Simulation summary

crystal	space group	case	theory	result
Ga5N2P2As	R3m	-	DFT-r2SCAN	DOS near E_F (about ±0.2 eV) 0.050 states/eV per atom
CrB-type VB	Cmcm	-0.8% uniaxial strain along [010]	MN12-L	DOS near E_F (about ±0.2 eV) 0.274 states/eV per atom; mean Fermi velocity ⟨v_F⟩ 4.132 10⁵ m/s
intermetallic TiPtCu4	F-43m	-	r²SCAN+rVV10	DOS near E_F (about ±0.2 eV) 0.363 states/eV per atom
SrAgP	P-6m2	-	DFT-PBEsol	lowest zone-center optical phonon frequency (negative if imaginary) 112.2 1/cm
Ca4H5F3	P-43m	-	mBEEF	volume per atom 14 Å3/atom
K2TlCl3 (potassium thallium chloride)	Immm	under biaxial strain of +0.5% in the (100) plane	DFT-PBEsol	volume per atom 31 Å3/atom
V2CGe	R3m	-	DFT-PBEsol	c-axis Drude plasma frequency 3.458 eV; orientation-averaged ρλ product 10.86 10⁻¹⁶ Ω m²; in-plane ρλ product 9.790 10⁻¹⁶ Ω m²; out-of-plane (c-axis) ρλ product 13.88 10⁻¹⁶ Ω m²; ΔE (vs. P63/mmc phase) 27.18 meV per atom; Voigt-Reuss-Hill Poisson ratio ν_VRH 0.259
CsZnTlF4 (cesium zinc thallium fluoride)	I4mm	uniaxial strain ∥ [001]: +2%	r²SCAN+SOC	volume per atom 18 Å3/atom
MgCd4ZnSe6 (magnesium cadmium zinc selenide)	P3m1	-	TASK	calculated lowest direct band-gap energy E_dir 2.311 eV
Ag3SF	R3	-	DFT-PBEsol	electron effective mass m* 0.30 m_e
K3Ag3P2 (potassium silver phosphide)	R-3m	-	TASK	calculated band gap 2.0 eV
CaRbSbI6	P312	-	SG4	volume per atom 49 Å3/atom